Simulation summary

the gas-phase dissociative electron attachment e⁻ + ZrFCl2 → ZrCl2 + F⁻ by B2GP-PLYP-D3(BJ)//ωB97X-D3(BJ) (remark: not checked against measurements) => 0 K thermochemical limit for the reaction 3.46 eV